First-principles data

Q: What does r2SCAN give for LiSr₂NH₂ (Pnma, no. 62)?
A: The EFG Vzz (Li) is 0.39 ×10²¹ V/m², the (Vxx − Vyy)/Vzz at the Li site is 0.94, the magnitude of CQ(Li) is 0.373 MHz, the highest pure quadrupole resonance frequency of lithium is 0.212 MHz, the EFG Vzz (N) is -1.78 ×10²¹ V/m² and the (Vxx − Vyy)/Vzz at the N site is 0.69.